crystal & functional & remark & enthalpy change from the isolated reactants to the transition state of step 2 of 2 on the S = 1 surface at 298 K [kJ mol⁻¹] \\
\hline
the gas-phase ligand exchange MoBr4 + BCl3 → MoBr3Cl + BBrCl2 & ωB97M-V//ωB97X-D3(BJ) & not checked against measurements; one step's saddle wasn't found in DFT & 18.5 \\